Computed values

With r2SCAN meta-GGA, we obtain for an O atom (bonded to 1 Ga and 3 Zn; 2.69 Å from the defect) at an O vacancy (charge 0; the missing O was bonded to 1 In, 1 Ga and 2 Zn; nearest metals In at 1.7 Å, Zn at 1.9 Å, Zn at 2.2 Å, Ga at 2.6 Å and In at 3.6 Å) in amorphous phase of In-Ga-Zn-O with 3:2:1 cation stoichiometry (remark: not checked against measurements; a learned potential made the glass; includes a lasting rearrangement of the glass; with the core hole its sign may differ) a ΔE<sub>B</sub>(O 1s, initial state) with respect to the pristine-film O average of 0.28 eV and a change in the atom's initial-state O 1s binding energy on introducing the defect of 0.29 eV.